First-principles data

Compound	Symmetry	Case	Theory	Remark	Result	observed
L12 MnPt<sub>3</sub>	-	-	r2SCAN+rVV10	-	density of states within about 0.2 eV of the Fermi level 0.682 states/eV per atom; mean Fermi velocity 4.699 10⁵ m/s; spin polarisation near the Fermi level 22.51 %; largest spin moment on one atom 4.101 μB	ordered moment 3.6 μB (Cu3Au type, for Mn, 77 K, atomically ordered)
In1 S2 Ta1	P-6m2	-1.2% uniaxial strain parallel to [0001]	GGA-PBEsol	-	density of states within about 0.2 eV of the Fermi level 0.310 states/eV per atom; mean Fermi velocity 4.843 10⁵ m/s; Drude plasma energy (mean over directions) 3.287 eV; Drude plasma energy (in the basal plane) 3.484 eV; Drude plasma energy (along c) 2.851 eV; resistivity times mean free path, ρλ (mean over directions) 24.67 10⁻¹⁶ Ω m²	-
Al1 Hf4 Ru1	I422	-	HSE06 hybrid DFT	-	density of states within about 0.2 eV of the Fermi level 0.732 states/eV per atom	-
Al1 Co2 Cu1	I4/mmm	-	HSE06 hybrid DFT	doubtful: the cell isn't fully relaxed	density of states within about 0.2 eV of the Fermi level 0.319 states/eV per atom; spin polarisation near the Fermi level -23.47 %; elastic constant C11 -236.0 GPa; elastic constant C12 485.7 GPa; elastic constant C13 189.8 GPa; elastic constant C33 -170.6 GPa	-